Computed values

| crystal | space group | system | functional | surface energy σ [J m-2] |
|---|---|---|---|---|
| CaAl2Se4 | Fddd | (011) surface | DFT (r2SCAN) | 0.38 |
| tetragonal LaPd2Al2 | P4/nmm | (103) surface plane | r2SCAN+rVV10 | 1.42 |